First-principles data

Compound  Symmetry  Functional  Volume [Å³ per atom]
CaPd4Bi2  P42/mnm  DFT (PBEsol)  20.2